Calculated properties

## (Mg, Ti)-codoped w-GaN with Mg on 12.5% and Ti on 12.5% of cation sites, unstressed, disorder represented by a single Ga<sub>36</sub>Mg<sub>6</sub>Ti<sub>6</sub>N<sub>48</sub> quasirandom cell
HSE06 results
remark: not checked against measurements
longitudinal sound speed along c at open circuit: 7.74 km/s

## (Mg, Hf)-codoped w-AlN with Mg on 16.7% and Hf on 16.7% of cation sites, (0001) growth plane, +3% biaxial strain, disorder represented by a single quasi-random Al<sub>32</sub>Mg<sub>8</sub>Hf<sub>8</sub>N<sub>48</sub> supercell
r2SCAN+rVV10 results
remark: not checked against measurements
longitudinal sound speed along c at open circuit: 7.28 km/s